optB88-vdW//rev-vdW-DF2 gives bond scission in CH2NC* to give CH2* and CN* on NiSi(010) with a mixed Ni–Si termination (axis convention b < a < c) (remark: not checked against measurements) a reaction energy (each species adsorbed separately) of -0.50 eV. r2SCAN with HSE06 band edges gives a C-for-Ga substitution (CGa) in GaP (best-case growth conditions for incorporation, μ_C = 0 eV and μ_Ga = -1.05 eV with the elemental standard states as zero) (remark: an unsure finite-size correction; not checked against measurements) a formation energy with Fermi level at valence band top (charge -3) of 9.92 eV. RPBE//rev-vdW-DF2 gives the loss of one H atom from adsorbed CH3C(O)CCHC(CCH)CH(CH)CH2 to the Ru(10-15) surface, leaving CH3C(O)CCHC(CCH)CH(C)CH2* and H* an activation barrier from the adsorbed reactant of 0.23 eV. r2SCAN+rVV10 predicts that the etch step *AlCl + *Cl → AlCl2(g) (the Al is an adatom, and takes Cl from the terrace) on NiAl(110), terrace coverage 4.3 Cl/nm² (surface area of 0.92 nm² per cell) has a zero-point correction to the activation barrier of -0.01 eV. HISS predicts that a Si dangling bond (backed by two Si and one Ge) with added F near the interface of HfO2/SiO2 on Si0.75Ge0.25(001) strained to Si (interface 1 (upper (001) face of Si0.75Ge0.25 under SiO2), 0.5 Å into Si0.75Ge0.25) (remark: one site in one model; the site was built around H, so may be tight; a lower structure may be missing; not checked against measurements) has a binding energy (positive if bound) relative to a free F atom (charge 0 before and after) of 5.79 eV, a binding energy (positive if bound) relative to a free F atom (Fermi level at the VBM of Si0.75Ge0.25) of 5.79 eV, a binding energy (positive if bound) relative to a free F atom (Fermi level at mid-gap of Si0.75Ge0.25) of 5.79 eV and a binding energy (positive if bound) relative to a free F atom (Fermi level at the CBM of Si0.75Ge0.25) of 5.51 eV. ωB97M-V//ωB97X-D3(BJ) gives gaseous HfCp(NH2)3 (name: triamido(cyclopentadienyl)hafnium) a N 2p share of the orbital emptied by vertical ionization of 67 %, a C 2p share of the orbital emptied by vertical ionization of 24 %, a Hf 5d share of the orbital emptied by vertical ionization of 7 % and a root-mean-square radius of the orbital emptied by vertical ionization of 2.2 Å. harmonic transition-state theory on optB88-vdW//rev-vdW-DF2 gives the reaction CHCHCHCHC* → CHCHCHC* + CH* on N/Ti-terminated TiN(100) (remark: the same calculation in rev-vdW-DF2 missed its lab check on barriers) a log10 of the forward rate constant in s⁻¹ (200 °C) of 0.5, a log10 of the forward rate constant in s⁻¹ (300 °C) of 2.6, a log10 of the forward rate constant in s⁻¹ (400 °C) of 4.1 and a log10 of the backward rate constant in s⁻¹ (300 °C, per site at unit coverages) of 9.9. hybrid DFT (HSE06) gives polar Pca2₁ HfO2 with cation-site fractions of 6.25% Lu and 6.25% Nb (fully relaxed Hf28Lu2Nb2O64 supercell, one special quasi-random structure) (remark: not checked against measurements) a lattice constant a of 5.250 Å, a lattice constant b of 5.038 Å and a lattice constant c of 5.067 Å. detailed balance with unit sticking on rev-vdW-DF2 predicts that atomic Cl adsorbed on Mo/Si-terminated tetragonal MoSi2(110) (remark: this method missed its lab check on binding energies) has a log10 of the desorption rate constant in s⁻¹ (200 °C) of -25.3, a log10 of the desorption rate constant in s⁻¹ (300 °C) of -18.4 and a log10 of the desorption rate constant in s⁻¹ (400 °C) of -13.6. ωB97M-V/SMD//B3LYP-D4 with no outer waters predicts that aqueous [MnCl2(H2O)4] (octahedral, sextet) has an intrinsic atomic orbital charge on Mn of 1.37 e, a mean intrinsic atomic orbital charge per Cl ligand of -0.82 e, a mean intrinsic atomic orbital charge per water ligand of 0.07 e, an intrinsic atomic orbital charge on the most positive H of 0.427 e and a spin population on Mn of 4.79. DFT (r2SCAN) predicts that an O atom (bonded to 2 Ga and 1 Zn; 3.92 Å from the defect) at interstitial H (charge -1; as H on metal; nearest metals Zn at 1.7 Å, Zn at 1.8 Å, Zn at 3.5 Å, Ga at 3.6 Å and In at 3.7 Å) in underdense amorphous InGaZnO4 of density 5.24 g/cm³ (remark: not checked against measurements; a learned potential made the glass; usually not the lowest form at this charge; includes a lasting rearrangement of the glass; without the cell's charged background, about 0.2 eV higher per unit of positive charge; with the core hole its sign may differ) has an initial-state O 1s binding-energy shift (relative to its element's mean in the defect-free film) of 0.08 eV and an initial-state O 1s binding-energy shift (relative to the same atom without the defect) of -0.14 eV. transition-state theory on r2SCAN+rVV10 gives MoOCl4 adsorbed on a full inhibitor layer of butylphosphonic acid (bound by BuPO3H2 + OH* → PC4H10O3* + H2O; 3.4 per nm²), less one molecule per cell, on amorphous SiO2 with 4.1 OH per 100 Å² of surface (10 Pa gas pressure, 1.45 nm² cell) (remark: not checked against measurements; one patch of a glass that a learned potential made; the slab has a lower form; with estimated vibrations) a log10 of the equilibrium fractional coverage by the intact molecule, ignoring reactions (400 °C) of -3.9.